Task: estimate the HSE06-D3(BJ)//r2SCAN+rVV10 result for the reaction O-H* + HfCl4 → O-HfCl3* + HCl at a full inhibitor layer of pivalic acid (bound by tBuCOOH + OH* → C5H9O2* + H2O; 2.8 per nm²), less one molecule per cell, on OH-terminated amorphous SiO2 (4.1 OH nm⁻²) (surface cell area 1.45 nm²) (remark: not checked against measurements; one patch of a glass that a learned potential made; the slab has a lower form).
Answer: transition-state level, with the zero of energy at the separated reactants -0.62 eV, E_TS − E_IS, with the adsorbed state as initial state (IS) 0.67 eV, TS energy on the inhibited surface relative to that on the uninhibited surface, each at its best site 0.11 eV, ΔE_rxn (separated reactants → adsorbed products) -1.02 eV and overall reaction energy, separated reactants to separated products -0.62 eV

Task: estimate the rev-vdW-DF2//r2SCAN+rVV10 result for the reaction [C6H13S]* + RuO4 → [C6H13S]ORuO3* at a full inhibitor layer of hexanethiol (bound by HexSH → C6H13S* + ½ H2; 5.7 per nm²) on clean (0001) surface of ruthenium (surface cell area 1.57 nm²) (remark: not checked against measurements; the top may be a constrained point on the way into the layer).
Answer: transition-state level, with the zero of energy at the separated reactants 0.03 eV